Computed values

crystal	symmetry	system	method	remark	result
clean (100) surface of TiN	-	reaction Ru(EtCp)2 → C14H17Ru* + H* (by C-H scission, on the surface's metal atoms; Ru(EtCp)2 = bis(ethylcyclopentadienyl)ruthenium) at a full inhibitor layer of butylamine (bound by BuNH2 → C4H10N* + ½ H2; 5.6 per nm²), in-plane cell area 1.78 nm²	rev-vdW-DF2//r²SCAN+rVV10	not checked against measurements; a higher saddle may lie on the way; from a constrained structure, not a true saddle; other bonds change too	E_TS relative to the separated reactants 2.55 eV; transition-state destabilization by the inhibitor (positive if raised), inhibited minus uninhibited surface at their respective best sites 2.07 eV
glassy Zn2SiO4	-	reaction Zn-O + H2O → Zn-OH + H-O of one molecule with one Zn-O bond, attack at the Zn of one ZnO4 unit, on a typical 1.96 Å bond whose leaving O is linked to 1 Si and 2 Zn at 113° and 121° to it	rev-vdW-DF2 on r²SCAN+rVV10 geometries	the same calculation in r2SCAN+rVV10 missed its lab check on reaction energies; a learned potential made the glass; other bonds change too; the search is unsure in glasses with a metal	energy change on reaction, starting from the free gas and the gas-free glass (negative when favoured) 0.39 eV
molybdenum	Im-3m	unsupported 0.95-nm-thick nanosheet with (100) faces, made, 6-monolayer film, J ∥ [011], 300 K	PBEsol + non-self-consistent spin-orbit coupling on rescaled r²SCAN geometries	not checked against measurements	ballistic conductance divided by width (G_b/W) 11.3 G₀/nm; ballistic Landauer conductance per cross-sectional area G/A 0.934 ×10¹⁵ S/m²; ballistic G/A as a fraction of the bulk value 0.764; conductivity relative to bulk at the same constant relaxation time 0.394
polar o-HfO2 with 6.25% of the cations replaced by Gd and 1.56% of the O sites left vacant as compensation	-	(111) layer biaxially strained by +1%, one Hf30Gd2O63 quasirandom cell, no configurational averaging	r²SCAN	not checked against measurements	lattice parameter a 5.286 Å; b 5.072 Å; c-axis lattice constant 5.111 Å
amorphous phosphosilicate with a 1:8 phosphorus-to-silicon atom ratio (represented by Si32P4O74)	-	one N2 molecule, bottleneck of one cell, ring = 11 Si + 1 P + 12 O, d(bottleneck center–nearest atom) = 2.09 Å in the unperturbed host, guest–host d_min = 2.52 Å for N···O	r²SCAN on r²SCAN+rVV10 geometries	not checked against measurements; the glass is a bond-switching model	gas permeation barrier, taken as the maximum insertion energy along the easiest path through the glass with respect to the free gas 1.06 eV; diffusion barrier (highest point on the lowest-barrier path through the glass, relative to the lowest-energy site) 1.13 eV
amorphous In-Zn oxide (In:Zn = 1:2)	-	O atom (neighbours Zn at 1.89 Å (which has 4 O), In at 2.04 Å (5 O), In at 2.17 Å (5 O); 2.78 Å from the defect) at an O vacancy (charge +1; the missing O was bonded to 3 In and 2 Zn; nearest metals Zn at 1.8 Å, In at 2.2 Å, In at 2.4 Å, Zn at 2.5 Å and In at 2.7 Å)	HSE06 on r²SCAN geometries	not checked against measurements; a learned potential made the glass; it may ionize in a larger cell; this form is never the stable one in HSE06	isotropic hyperfine interaction constant of the ¹⁷O nucleus -28.1 MHz; principal ¹⁷O hyperfine coupling constant of smallest magnitude -20.9 MHz; ¹⁷O hyperfine principal value (intermediate in magnitude) -21.2 MHz; principal value of A(¹⁷O) with the largest magnitude -42.1 MHz
amorphous SiO2 with 4.1 Si-CH3 groups/nm²	-	C atom (in C5H8O2; bonded to H and 2 C, and to C of the surface) of reacted acetylacetone (enol) (turned into C6H11O2 (with CH3 from the slab, on Si)), areal coverage of 0.69 per square nanometer	r²SCAN ΔSCF on r²SCAN+rVV10 geometries	not checked against measurements; one small patch, and a learned potential made the glass; other products may be lower	ΔE_B(C 1s) relative to gas-phase acacH (C bonded to H and 2 C) -0.57 eV; initial-state part of the C 1s shift (relative to C bonded to H and 2 C in gaseous Hacac) 0.10 eV; final-state (screening) part of the C 1s shift (relative to C bonded to H and 2 C in gaseous Hacac) -0.67 eV
non-crystalline SiCN hydrogenated to 39 at.% H (cell formula Si36N22C28H54)	-	reaction Si-H + HF → Si-F + H2 of one molecule with one Si-H bond, at one 1.5 Å bond picked for a low product, with the attacked Si bonded to 1 H, 2 N and 1 C, and the leaving H to 1 Si	r²SCAN+rVV10	this method missed its lab check on reaction energies; the glass is a bond-switching model	Gibbs free energy of reaction at 25 °C with the byproduct released to the gas phase and each gas at 1 bar -1.67 eV; Gibbs free energy of reaction at 400 °C with the byproduct released to the gas phase and each gas at 1 bar -1.59 eV; Gibbs free energy of reaction at 900 °C with the byproduct released to the gas phase and each gas at 1 bar -1.51 eV
sulfur at the coincidence-lattice interface between Mo(110) and bcc Ta(110)	-	one impurity atom per 0.63 nm², near-coincidence match of 9:8 surface cells, in-plane rotation 19.5°, misfit accommodated by straining the tantalum 1.1% and 1.1%	r²SCAN	this method missed its lab check; an idealized interface, with no sites tried inside the Ta; an atom of the conductor has entered the other material	change in ideal work of separation per segregant atom, Rice-Wang thermodynamic model, segregant on the Mo fracture surface (negative if embrittling) -3.32 eV; Δ(2γ_int), solute on the Mo fracture surface -0.84 J m-2
OH-terminated amorphous Al2O3 (7.2 OH nm⁻²)	-	reaction MoCl5 → MoCl4* + Cl* at a full inhibitor layer of isopropanol (bound by iPrOH + OH* → C3H7O* + H2O; 3.6 per nm²), less one molecule per cell,, in-plane cell area 1.11 nm²	HSE06-D3(BJ)//r²SCAN+rVV10	not checked against measurements; from a constrained structure, not a true saddle; one patch of a glass that a learned potential made; other bonds change too; the slab has a lower form	E_TS relative to the separated reactants -1.51 eV; transition-state destabilization by the inhibitor (positive if raised), inhibited minus uninhibited surface at their respective best sites 0.46 eV
amorphous phase of In-Ga-Zn-O with 1:1:2 cation stoichiometry	-	Zn atom (bonded to 4 O; 3.47 Å from the defect) at an O vacancy holding one H (charge +1; as H on metal; the missing O was bonded to 1 In and 3 Zn; nearest metals Zn at 1.8 Å, In at 2.1 Å, Zn at 2.3 Å, Zn at 2.5 Å and Zn at 3.6 Å)	r²SCAN	such values missed their lab check; a learned potential made the glass	C_Q (e²qQ/h) of ⁶⁷Zn -20.7 MHz; η (EFG) 0.33
non-polar orthorhombic (Pbcn) HfO2 with uncompensated vacancies on 1.56% of the O sites	-	σ = 0, Hf32O63 supercell	r²SCAN	not checked against measurements	computed band gap E_g (counting any defect levels) 2.16 eV
Si(111), with one H on each top Si atom	-	surface Si atom (bonded to H and 3 Si; 0.9 Å below the adsorbate-free surface's top heavy atom) beside reacted NF3 (split into F2N (on Si) and F (on Si)), coverage 0.87 per nm²	r²SCAN+rVV10	other products may be lower	Si–H bond length 1.51 Å; smallest bond length d(Si–Si) 2.31 Å; largest bonded Si–Si distance 2.33 Å
silicon dangling bond with three silicon back bonds near the interface of HfO2 on SiO2/Si(001)	-	0.6 Å into the Si from interface 4, the lower (001) face of Si against SiO2, total charge 0, reaction: Si• + HF → Si-F + H	RPBE + transition-state theory with a kT/h prefactor	one path at one site in one model; the released atom ends up bonded, not free; the reactants have a lower arrangement; not checked against measurements	log10(k_f/s⁻¹) with zero-point energy correction at 125 °C 1.2; log10(k_f/s⁻¹) with zero-point energy correction at 400 °C 6.2
6R-calcium disilicide	R-3m	-	PBEsol + Boltzmann transport	the same calculation in r2SCAN missed its lab check	electron mean free path in the a direction at 295 K, as the ρλ product over the electron-phonon resistivity 14.7 nm; electron mean free path λ along c at 295 K, from the ρλ product and the phonon-limited resistivity 22.8 nm; current-weighted electron mean free path along the a axis at 295 K 15.6 nm; current-weighted electron mean free path along the c axis at 295 K 25.5 nm
germanium (100) surface in the 2×1 reconstruction with one hydrogen atom bonded to each dimer atom	-	N atom (in C9H24HfN3; bonded to 2 C and Hf; one of 3 alike) of the adsorbed product of the step Ge-H* + Hf(NEtMe)4 → Ge-Hf(NEtMe)3* + HNEtMe, areal coverage of 0.78 per square nanometer	HSE06 ΔSCF on r²SCAN+rVV10 geometries	its lab check passed, but had no case like this; the product may have lower forms	E_B(N 1s) (adsorbate-free surface E_vac = 0, calibrated to one experimental line) 402.63 eV
β-Ga2O3	C2/m	vacancy of Ga, on the Ga site with 4 O neighbours at a mean 1.84 Å, net spin 2 μB at charge -1 and 1 μB at charge -2, in a metastable form at charge -1	DD-r²SCAN	one charge is never the lowest (negative U); such values missed their lab check	vertical photoluminescence energy for electron capture at charge -1 1.76 eV; vertical photoionisation energy for electron release from charge state -2 4.57 eV
amorphous Si3N4 with 4.3 NH2 and 4.3 NH per nm²	-	reaction [C2H3O2]* + WF6 → F* + [C2H3O2]WF5 at a full inhibitor layer of acetic acid (bound by AcOH + NH2* → C2H3O2* + NH3; 4.3 per nm²), less one molecule per cell,, 1.16 nm² cell, gas at 10 Pa	transition-state theory on rev-vdW-DF2//r²SCAN+rVV10	not checked against measurements; a higher saddle may lie on the way; an unconfirmed saddle; its edge-sharing tetrahedra may be unusually reactive; one patch of a glass that a learned potential made; the by-product is still bonded; the slab has a lower form; with estimated vibrations	log10 of the net turnover frequency in s⁻¹ at 250 °C, neglecting competing reactions -10.9; log10 of the net turnover frequency in s⁻¹ at 400 °C, neglecting competing reactions -8.6; log10 of the net turnover frequency in s⁻¹ at 550 °C, neglecting competing reactions -7.0
pristine W(110)	-	N atom (bonded to 2 C, and to 2 W of the surface) of intact adsorbed imidazole, areal coverage of 0.88 per square nanometer	PBEsol ΔSCF on r²SCAN+rVV10 geometries	not checked against measurements	core-level N 1s binding-energy shift (relative to N bonded to 2 C in gaseous imidazole, after adding the adsorbate-free surface's work function) -0.70 eV
gaseous CoH2F	-	name: fluorodihydridocobalt	CCSD(T)//ωB97X-D3(BJ)	not checked against measurements; a ground state's spin is unsure; a species has a lower, rearranged form	first vertical ionization energy 10.06 eV; vertical EA 1.37 eV
amorphous InGaZnO4 of low density (5.53 g/cm³)	-	In atom (bonded to 5 O and 1 H; to 6 O without the defect; 1.80 Å from the defect) at an O vacancy holding one H (charge -1; as H on metal; the missing O was bonded to 2 In, 1 Ga and 1 Zn; nearest metals Zn at 1.6 Å, In at 2.0 Å, In at 2.7 Å, Ga at 3.3 Å and Zn at 3.4 Å)	HSE06 on r²SCAN geometries	such values missed their lab check, which had only other elements; a learned potential made the glass; metals trap two of the electrons, and in HSE06 such forms are almost never as stable as charge +1; includes a lasting rearrangement of the glass	¹¹⁵In nuclear quadrupole coupling constant (C_Q) -307 MHz
gas-phase dissociative electron attachment e⁻ + ZnEt(OEt) → Zn(OEt)⁻ + C2H5	-	-	CCSD(T)//ωB97X-D3(BJ)	not checked against measurements	thermodynamic energy threshold E_thr at 0 K 1.36 eV
B2 AgZn	-	-	GGA-PBEsol	not checked against measurements	EPC constant λ 0.371; electron–phonon transport coupling parameter 0.414; logarithmic mean phonon energy, ω_log 9.10 meV
oxygen-deficient Dy-doped rutile TiO2 (2 Ti-site Dy and 1 O vacancy in 12 f.u.)	-	energetically most favorable arrangement found, no external stress, P1 space group, axes of the rutile parent cell with a ≤ b, single-domain fixed-cell response at 0 K	GGA-PBEsol	the same calculation in r2SCAN+rVV10 missed its lab check; the rutile cell is partly reconstructed; the rutile cell can't hold a distortion that may lower it; functionals disagree over twofold along one direction; the cell is polar, so this may be a frozen ferroelectric's response; undoped rutile TiO2 comes out much too soft	static relative permittivity ε_r (lowest principal value) 21.3; second-largest eigenvalue of the total (electronic + ionic) dielectric tensor 52.3; static dielectric constant ε_s (largest principal component) 61.9
Co impurity at the fcc-Cu Σ13(510)[001] STGB	-	solute coverage of one atom per 0.98 nm²	RPBE	the same calculation in r2SCAN missed its lab check	minimum segregation energy over all sites, relative to a substitutional site in bulk Cu (negative if bound) 0.08 eV
Sn-doped (11-21)[1-100] symmetric tilt GB in hcp Ru	-	substituting for Ru on the boundary plane, one solute atom per 0.84 nm²	r²SCAN	this method missed its lab check	segregation energy relative to a substitutional site in bulk Ru (negative = favorable segregation) -0.45 eV
breithauptite (nickel monoantimonide)	-	r2SCAN-relaxed structure	HSE06 + Boltzmann transport with a constant mean free path	not checked against measurements	orbital MR (B ⊥ I, Bλ = 100 T nm, three-axis average) 0.76 %; orbital MR (B ⊥ I, Bλ = 1000 T nm, three-axis average) 24 %; ordinary (orbital) longitudinal magnetoresistance averaged over three axes at a field–mean-free-path product of 100 T nm 0.48 %; ordinary (orbital) longitudinal magnetoresistance averaged over three axes at a field–mean-free-path product of 1000 T nm 9.6 %
SiI2N(C(CH3)(NCH3))(CH3) at the Co/Si-terminated CoSi(100) surface	-	-	RPBE//rev-vdW-DF2	the same calculation in rev-vdW-DF2 missed its lab check	formation energy relative to CH4(g), NH3(g), SiH4(g), HI(g) and H2(g) 3.10 eV
MoO2Cl2 on hydroxylated monoclinic HfO2(001) with 7.6 bridging OH per nm²	-	molecular adsorption, coverage 0.95 nm⁻²	r²SCAN+rVV10	not checked against measurements	adsorption energy (negative if bound) -2.10 eV
Al3Lu	Pm-3m	-	GGA-PBEsol	not checked against measurements	Schottky defect formation energy per formula unit, non-interacting defects 5.45 eV; antisite defect pair formation energy in the dilute limit, without binding energy 3.66 eV; formation energy of an Al Frenkel pair (isolated vacancy and interstitial) 3.49 eV; formation energy of an Lu Frenkel pair (isolated vacancy and interstitial) 5.16 eV
cyclo[CH2CH2CH2CH2CH2] adsorbed on Si-terminated C49-TiSi2(021) (axes a < c < b)	-	-	rev-vdW-DF2	this method missed its lab check	adsorption energy E_ads (negative = bound) -0.38 eV; formation energy relative to CH4(g) and H2(g) 3.07 eV
O vacancy with added 2 H near the interface of HfO2 on Si(001)	-	0.3 Å into the amorphous HfO2 from interface 1, the upper (001) face of Si against HfO2	HSE	one site in one model; this method missed its lab check	Fermi-contact term A_iso for Si-29, atom of highest spin density, q = +1 -238.3 MHz